Calculated properties

monoclinic HgZnS₂ [P2], uniaxial [001] strain of +2.4%, laterally clamped
functional: GGA-PBE
hole effective mass (harmonic mean over directions): 0.772 m_e

trigonal NbWAl₁₀ [P312], under biaxial strain of -1.5% in the (0001) plane
functional: DFT-LDA
remark: doubtful
DOS near EF (about ±0.4 eV): 0.298 states/eV per atom

orthorhombic Fe₃Co₃Ni₂ [Pmmm]
functional: GGA-PBEsol
net magnetization: 1.67 μB per atom

hexagonal TaNbN₂ [P6̄], uniaxial strain ∥ [0001]: -3%
functional: GGA-PBE
a-axis length: 5.268 Å
lattice parameter c: 5.663 Å
ρ: 11.05 g/cm^3
mean NN distance: 2.086 Å
minimum first-shell coordination distance d_min of Ta: 2.050 Å
longest Ta bond length in the first coordination shell: 2.150 Å

RbMg2AsSe [I-4m2]
functional: BLYP
computed band-gap energy: 0.59 eV

monoclinic SnSi₃O₈ [C2/m], uniaxial strain ∥ [010]: +2%
functional: PET-OMat-S (machine-learned potential)
E_strain: 4.895 meV/atom
uniaxial tensile stress (negative in compression): 8.612 GPa

TiNb6N7 [R-3m]
functional: PET-OMat-S (machine-learned potential)
elastic tensor component C44: 151.8 GPa
ν_VRH: 0.365
polycrystalline longitudinal sound velocity: 7.052 km/s
polycrystalline shear wave velocity: 3.255 km/s
Debye temperature from elastic wave velocities: 493.3 K

orthorhombic indium bismuthide [Immm], uniaxial strain ∥ [100]: +0.5%
functional: GGA-PBEsol
computed band-gap energy: 0.00 eV

monoclinic HfSSe [P2/m]
functional: r2SCAN+rVV10
computed band-gap energy: 0.69 eV

ScGaAl2N4 [P-42m]
functional: GGA-PBEsol
Debye temperature from elastic wave velocities: 643.8 K

Cu2HgSiTe4 [I-42m], at 4 GPa
functional: PET-OMat-S (machine-learned potential)
volume: 26.8 Å3/atom

monoclinic NaLaZn₂Cd₂P₄ [Pm], uniaxial strain ∥ [010]: +1%
functional: HSE06@PBE
computed Eg (direct): 1.259 eV

monoclinic GaBAl₄N₆ [Cm]
functional: PET-MAD-S 1.6 (machine-learned potential)
volume: 9.8 Å3/atom

rhombohedral AuAsSSe [R3m], P = 3 GPa
functional: rSCAN
hole effective mass (harmonic mean over directions): 0.498 m_e

Mg3PAs [Pmm2]
functional: WC
computed band-gap energy: 1.17 eV

rock-salt titanium nitride
functional: GFN1-xTB (tight binding)
polycrystalline longitudinal sound velocity: 8.187 km/s
polycrystalline shear wave velocity: 4.299 km/s
Debye temperature from elastic wave velocities: 684.0 K
measured: longitudinal speed of sound 9.4 km/s (Brillouin scattering), transverse speed of sound 5.72 km/s (Brillouin scattering), Debye temperature 636 K (B1, calorimetric, computed per mole of metal atoms only, low-temperature specific heat)

trigonal Sn₃TiS₄Se₄ [P3̄m1]
functional: PET-OMAD-S+D3(BJ) (machine-learned potential)
lowest Γ-point phonon frequency excluding acoustic modes (imaginary reported as negative): 23.46 cm-1

tetragonal HgBa₂CoO₄ [P4/mmm], uniaxial strain ∥ [100]: -0.75%
functional: PET-OMat-S (machine-learned potential)
volume: 19.2 Å3/atom

orthorhombic Fe₂HgN₂O₈ [Fddd]
functional: r²SCAN
largest local magnetic moment (spin contribution): 3.650 μ_B

triclinic SnGeBi₂Te₅ [P1], P1-type order, 56% pairs of dissimilar atoms
functional: GGA-PBE
remark: doubtful: the gap is so narrow that the bands may be inverted
conduction-band effective mass: 0.11 m_e

monoclinic Ti₂Ni₂GeSi₃ [Pm]
functional: RPBE
DOS near EF (about ±0.2 eV): 0.569 states/eV per atom

manganese(III) chloride, ultrathin sheet
functional: DFT-LDA
net magnetization: 1.00 μB per atom

rhombohedral PtCu₆ [R3̄m], P = 10 GPa
functional: GFN1-xTB (tight binding)
volume: 13.2 Å3/atom

cubic LiAg₂Al [Fm3̄m]
functional: LAK
DOS near EF (about ±0.2 eV): 0.273 states/eV per atom
mean carrier speed at the Fermi energy: 12.48 10⁵ m/s

Ba2ZrTiO6 [P4/mmm], at 8 GPa
functional: GGA-PBE
volume: 13.4 Å3/atom

KTaS3 [R3c]
functional: GGA-PBEsol
conduction-band effective mass: 0.80 m_e

tetragonal NaLaTa₂O₆ [P4/mmm], (110) in-plane biaxial strain of +2%, no out-of-plane cell relaxation
functional: GGA-PBEsol
mean NN distance: 2.181 Å
minimum first-shell coordination distance d_min of Na: 2.832 Å
longest Na bond length in the first coordination shell: 2.956 Å

tetragonal Hf₂ZrNbSe₈ [P4̄m2]
functional: GGA-PBE
formation enthalpy: -0.89 eV/atom

orthorhombic titanium monosilicide [Cmmm], under biaxial strain of +3% in the (100) plane
functional: vdW-DF2
DOS near EF (about ±0.2 eV): 0.681 states/eV per atom
⟨σ∥⟩ (tension positive): 4.338 GPa

hexagonal Au₂In [P6₃/mmc]
functional: AM05
remark: doubtful: it includes the strain energy of another functional's geometry
formation enthalpy: -0.11 eV/atom

NbWS2Te2, sheet
functional: r²SCAN
a-axis length: 3.464 Å
b: 6.008 Å
mean NN distance: 2.529 Å
thickness excluding van der Waals radii: 3.359 Å
minimum first-shell coordination distance d_min of Nb: 2.440 Å
longest Nb bond length in the first coordination shell: 2.801 Å

Heusler AuCuZn₂ [Fm3̄m], uniaxial strain ∥ [111]: -2%
functional: GGA-PBE
remark: doubtful
E_strain: 2.597 meV/atom
uniaxial tensile stress (negative in compression): -3.147 GPa